Computed values

| crystal | symmetry | system | functional | remark | result |
|---|---|---|---|---|---|
| second transition state in the aqueous cleavage of the Si-Si bond of Si(OH)3-SiH3 (a cluster model of silicon) by H2F3⁻ | - | 3 further explicit waters, etchant at 1 mol/L, associative path; at this point: Si-Si breaks and 4 H transfers | B3LYP-D4/C-PCM | - | Si–Si(leaving group) distance 3.353 Å; imaginary-mode frequency νi (magnitude) 64 1/cm |
| SiMe3(NMe2) adsorbed on fluorinated monoclinic HfO2(001), with 7.6 bridging F per nm² | - | coverage 0.95 per nm², intact | ωB97M-V//r²SCAN+rVV10 | not checked against measurements; one of several forms of this termination; the surface is metastable, as it has a lower form | electronic adsorption energy ΔE_ads, exothermic negative -1.42 eV |
| HfZrO4 | P-1 | Ga on Hf's site, an ordered alloy | DFT (r2SCAN) | this charge state isn't settled | gallium Bader net charge at a total defect charge of +1 2.00 e; gallium Bader net charge at a total defect charge of -3 0.99 e |
| a shorted capacitor of polar (Pca21) Hf0.5Zr0.5O2 (001) between Ti-ended TiN(111) electrodes | - | 8 cation planes thick, ordered alloy, rock-salt TiN strained to fit the film, abrupt single-domain model, polarization counted from cubic fluorite | r²SCAN+rVV10 | the same calculation in HSE06 missed its lab check; the film became distorted at an interface | n-type SBH (polarization away from the interface) 0.85 eV; electron Schottky barrier height with polarization pointing toward the interface 0.51 eV; Φp (P pointing away from the interface) 3.73 eV; hole Schottky barrier height with polarization pointing toward the interface 4.06 eV |
| one P atom replacing one Al atom 4.7 Å under the Al-terminated (001) face of theta-phase CuAl2 | - | - | rev-vdW-DF2 | - | P height above the topmost atoms of the clean surface -4.69 Å; off-centre displacement of the phosphorus atom 0.01 Å; nearest-neighbor P–Al distance 2.53 Å; nearest-neighbor P–Cu distance 2.54 Å; Bader charge on P -0.99 e; maximum displacement of the host atoms 0.19 Å |
| SiClF3* on Si-terminated CoSi2(111) | - | - | detailed balance with unit sticking on rev-vdW-DF2 | this method missed its lab check on binding energies | log10 of the thermal desorption rate constant k_des in s⁻¹ at 200 °C 13.5; log10 of the thermal desorption rate constant k_des in s⁻¹ at 300 °C 13.8; log10 of the thermal desorption rate constant k_des in s⁻¹ at 400 °C 13.9 |
| cubic Pt3Bi2Se2 (platinum bismuth selenide) | I213 | r2SCAN structure | LAK + Boltzmann transport with a constant relaxation time | the same calculation in r2SCAN missed its lab check on Hall coefficients for a constant mean free path | 295 K ordinary Hall coeff. (low field, − for electrons, + for holes) 8.11 ×10⁻¹⁰ m³/C |
| polar orthorhombic (Pca21) HfO2 with Al on 12.5% of the cation sites and Ta on 12.5% of the cation sites | - | stress-free, one quasi-random Hf24Al4Ta4O64 cell | DFT-LDA | - | mean static dielectric constant at fixed strain 22.7; static dielectric constant along the long a axis at fixed strain 19.1; static relative permittivity εr along the b axis at constant strain 25.0; static dielectric tensor component ε33 at fixed strain, with 3 along the polar axis c 24.1 |
| Σ25 (534)[11-2] symmetric tilt grain boundary in CsCl-type IrAl | - | - | LAK + Landauer transport | the same calculation in r2SCAN missed its lab check on pure metals' clean boundaries; may not be converged | areal resistance 11.8 fΩ m²; average probability of electron reflection 76.9 %; Landauer conductance divided by cross-sectional area 0.06530 ×10¹⁵ S/m² |
| decomposition of adsorbed Al(N(CH3)2)3Cl to adsorbed Al(N(CH3)2)2Cl and adsorbed N(CH3)2 on RuAl(100) with Al termination | - | - | r²SCAN+rVV10//rev-vdW-DF2 | the same calculation in rev-vdW-DF2 missed its lab check | reaction barrier measured from the adsorbed reactant 0.70 eV |
| cubic molybdenum (Mo) | Im-3m | Mn_Mo | DFT (r2SCAN) | it's magnetic in only some functionals | Ω_rel (supercell size: 216 sites) -1.7 Å^3; nearest defect atom–Mo distance 2.75 Å; net atomic charge of the Mn defect atom from Bader analysis 0.26 e; on-site magnetic moment of the Mn point defect, component along the net moment of the supercell 3.36 Bohr magnetons |
| cleavage of the CH2ICH2–H bond in gas-phase C2H5I | - | parent molecule: iodoethane | PBE0-D3(BJ)//ωB97X-D3(BJ) | not checked against measurements | bond dissociation energy (BDE) at 0 K 3.92 eV |
| Ti(NH3)Br* → TiBr* + NH3* on N/Ti-terminated TiN(100) | - | - | rev-vdW-DF2 | this method puts whole depositions too far uphill | reaction energy E_rxn, non-interacting separate adsorbates 0.37 eV |
| gas-phase reaction [AlCl2(SMe)]2 → 2 AlCl2(SMe) | - | - | a collision-limit estimate on PBE0-D3(BJ) | not checked against measurements | log₁₀ of the upper-bound high-pressure-limit rate coefficient in s⁻¹ at 200 °C -4.0; log₁₀ of the upper-bound high-pressure-limit rate coefficient in s⁻¹ at 300 °C 0.1; log₁₀ of the upper-bound high-pressure-limit rate coefficient in s⁻¹ at 400 °C 3.0 |
| silicon dangling bond backed by two Si and one O near the interface of SiO2 on Si0.75Ge0.25(001) biaxially strained to Si | - | 0.7 Å into the Si0.75Ge0.25 from interface 2, total charge +1, reaction: among the atoms of Si-H + H on an anion, a step that breaks O-H and forms H-H | DFT (r2SCAN) | one path at one site in one model; a more direct path may be much lower; the H2 is bound to the site; only H's modes are counted; the same calculation in HSE06 missed its lab check | forward-barrier shift from zero-point motion with hydrogen -0.100 eV; zero-point energy correction to the forward activation energy, with deuterium -0.071 eV; ZPE correction to the reverse activation energy (H) -0.016 eV; ZPE correction to the reverse activation energy (D) -0.011 eV; ZPE correction to the reaction energy (H) -0.084 eV; zero-point vibrational energy (ZPVE) correction to the energy of reaction, deuterium case -0.060 eV |
| H-terminated Si0.5Ge0.5(100)-(2×1) (one H per dimer atom) after addition of 0.8 HF per nm² | - | recoil ejection of SiHF from the surface, kick along the outward normal to the group SiHF as a whole, which has 2 Si-Si bonds to the surface and whose Si lies 1.47 Å below the highest atom, 1.22 nm² cell at 0 K, one trajectory after a recoil of 7.019 eV | r²SCAN molecular dynamics | - | potential energy change at 10.3 fs 0.86 eV; potential energy change at 20.8 fs 2.18 eV; potential energy change at 34.3 fs 3.43 eV; potential energy change at 52.3 fs 4.67 eV; potential energy change at 79.3 fs 5.28 eV; potential energy change at 115.3 fs 5.40 eV |